Computed values

LAK on r²SCAN geometries predicts that an In atom (with a share of the trapped electrons; neighbours O at 2.17, 2.20 and 2.20 Å; nearest metal Zn at 2.54 Å; 2.87 Å from the defect) at an O vacancy (charge 0; the missing O was bonded to 2 In, 1 Ga and 1 Zn; nearest metals Ga at 2.0 Å, Zn at 2.5 Å, In at 2.6 Å, In at 2.9 Å and Zn at 3.3 Å) in amorphous InGaZnO4 of low density (4.75 g/cm³) (remark: such values missed their lab check, which had only other elements; a learned potential made the glass) has a QCC C_Q for In-115 of -300 MHz and a η<sub>Q</sub> of 0.73.